Calculated properties

Calculations on the reaction 1/2 [Cu(Me-amd)]2(g) + Al(CH3)3(g) → Cu(s) + Al(Me-amd)(CH3)2(g) + CH3(g) (Me-amd: N,N'-dimethylacetamidinate) with rev-vdW-DF2 (remark: this method missed its lab check, putting depositions too far uphill) yield a reaction energy without zero-point or thermal corrections of -0.20 eV, a free energy of reaction, ΔG_r, at 200 °C and a partial pressure of 1 bar for each gas of -0.65 eV, a free energy of reaction, ΔG_r, at 300 °C and a partial pressure of 1 bar for each gas of -0.73 eV and a free energy of reaction, ΔG_r, at 400 °C and a partial pressure of 1 bar for each gas of -0.80 eV.

Calculations on the reaction WOF4(g) + 2/3 CH3CH2OH(g) → W(s) + 1/3 CO2(g) + CO(g) + 4 HF(g) with optB88-vdW//rev-vdW-DF2 (remark: this method missed its lab check, putting depositions too far uphill) yield a reaction energy without zero-point or thermal corrections of 4.67 eV, a free energy of reaction, ΔG_r, at 200 °C and a partial pressure of 1 bar for each gas of 2.07 eV, a free energy of reaction, ΔG_r, at 300 °C and a partial pressure of 1 bar for each gas of 1.57 eV and a free energy of reaction, ΔG_r, at 400 °C and a partial pressure of 1 bar for each gas of 1.07 eV.